Computed values

FrLi3S2 (P-3m1) was studied in DFT-PBEsol, where its hole conductivity effective mass (directional harmonic mean) equals 2.424 m₀, its G_VRH equals 4.14 GPa, its Hill-averaged Young's modulus equals 10.68 GPa, its elastic stiffness c11 equals 16.13 GPa and its elastic stiffness c12 equals 7.98 GPa.

Ca5B3O9F (Cm) (+6.75% shear strain between [100] and [010]) was studied in DFT-PBEsol (remark: doubtful), where its hole conductivity effective mass (directional harmonic mean) equals 5.423 m₀.

Within MVS, SrSc2S4 (I422) is found to have a hole conductivity effective mass (directional harmonic mean) of 1.165 m₀.

Within DFT-r2SCAN, BaYLiSe3 (P21/m) (remark: doubtful) is found to have a hole conductivity effective mass (directional harmonic mean) of 0.867 m₀.

Within DFT-r2SCAN, Cs4Rb4ZnHgBi4 (C2/m) (at 1 GPa) (remark: doubtful) is found to have a hole conductivity effective mass (directional harmonic mean) of 1.131 m₀.

Ca2AlNbO6 (Fm-3m) was studied in WC, where its hole conductivity effective mass (directional harmonic mean) equals 1.124 m₀.

Within SCAN+rVV10, pyrite-type SiN2 (remark: doubtful) is found to have a hole conductivity effective mass (directional harmonic mean) of 0.710 m₀.

In3Al2B3P8 (P222) (-1% biaxial strain in the (010) plane) was studied in DFT-PBEsol, where its hole conductivity effective mass (directional harmonic mean) equals 0.234 m₀, its energy relative to the unstrained structure equals 1.831 meV atom⁻¹ and its mean biaxial stress (tension positive) equals -1.569 GPa.

Within r²SCAN+D3(BJ), HfPtS4 (P1) (remark: doubtful) is found to have a hole conductivity effective mass (directional harmonic mean) of 1.123 m₀.

Within TASK, Bi2Si3S9 (P63/m) is found to have a hole conductivity effective mass (directional harmonic mean) of 3.346 m₀.

AgBC4PN3 (R3m) (-2.4% uniaxial strain along [11-20]) was studied in DFT-HSE06 (remark: doubtful), where its hole conductivity effective mass (directional harmonic mean) equals 2.471 m₀.

Within rVV10, C24H20Si (P-421c) (+1% biaxial strain in the (110) plane, other dimensions held) (remark: doubtful: the cell isn't fully relaxed) is found to have a hole conductivity effective mass (directional harmonic mean) of 2.769 m₀, an energy relative to the unstrained structure of 0.296 meV atom⁻¹ and a mean biaxial stress (tension positive) of 0.237 GPa.

Within GLLB-SC, CaC2 (I4/mmm) (-3.6% biaxial strain in the (110) plane) is found to have a hole conductivity effective mass (directional harmonic mean) of 1.858 m₀.

C18H14O2S2 (P-1) was studied in SCC-DFTB+LJ (tight binding) (remark: doubtful), where its hole conductivity effective mass (directional harmonic mean) equals 5.432 m₀.

KNaTl2Cl8 (I-4) (-3% uniaxial strain along [100], other dimensions held) was studied in DFT-PBEsol (remark: doubtful), where its hole conductivity effective mass (directional harmonic mean) equals 1.928 m₀.

Within DFT-r2SCAN, PbTi4O9 (C2) is found to have a hole conductivity effective mass (directional harmonic mean) of 2.857 m₀, a G_VRH of 25.59 GPa, a Hill-averaged Young's modulus of 69.85 GPa, a ν_VRH of 0.365 and a longitudinal wave velocity of the polycrystalline aggregate of 5.067 km/s.

CdZn5Se4Te2 (P31m) (on the lattice of MgZn5Se4Te2) was studied in DFT-r2SCAN, where its hole conductivity effective mass (directional harmonic mean) equals 0.299 m₀.

Pb2TiO3F2 (P4/nmm) was studied in DFT-PBEsol (remark: doubtful: two programs disagree under PBEsol), where its hole conductivity effective mass (directional harmonic mean) equals 1.466 m₀.

Within DFT-PBEsol, Sc2TiO5 (Cmcm) (+2.4% biaxial strain in the (001) plane, other dimensions held) (remark: doubtful) is found to have a hole conductivity effective mass (directional harmonic mean) of 1.444 m₀.

Within TASK, Sc2VAsO8 (I-4) (-1% uniaxial strain along [001]) (remark: doubtful: the differences between the cells may be largely numerical noise or rounding) is found to have a hole conductivity effective mass (directional harmonic mean) of 2.624 m₀.

Within r²SCAN+D3(BJ), C9H5N (P-1) is found to have a hole conductivity effective mass (directional harmonic mean) of 3.143 m₀.

Within r²SCAN+D3(BJ), ScSb3Se4Te2 (Cm) (-1% uniaxial strain along [010]) is found to have a hole conductivity effective mass (directional harmonic mean) of 0.504 m₀, an energy relative to the unstrained structure of 0.654 meV atom⁻¹ and a uniaxial stress (+ tensile, − compressive) of -0.710 GPa.

Within AK13, akimotoite (MgSiO3) (R-3) (remark: doubtful) is found to have a hole conductivity effective mass (directional harmonic mean) of 2.845 m₀.

An isolated sheet of ZnI2 was studied in WC, where its hole conductivity effective mass (directional harmonic mean) equals 0.455 m₀.